Computed values

Q: What does r2SCAN meta-GGA give for an O atom (bonded to 1 In, 1 Ga and 1 Zn; 3.49 Å from the defect) at an O vacancy (charge +2; the missing O was bonded to 1 In, 1 Ga and 1 Zn; nearest metals Zn at 1.9 Å, In at 2.2 Å, Ga at 2.5 Å, Ga at 3.2 Å and Ga at 3.3 Å) in amorphous InGaZnO4 with a low mass density of 4.75 g cm⁻³ (remark: not checked against measurements; a learned potential made the glass; without the cell's charged background, about 0.2 eV higher per unit of positive charge; with the core hole its sign may differ)?
A: The O 1s binding energy shift without final-state effects, relative to the O average in the defect-free film is 0.01 eV and the initial-state ΔBE(O 1s) vs. the same atom without the defect is -0.14 eV.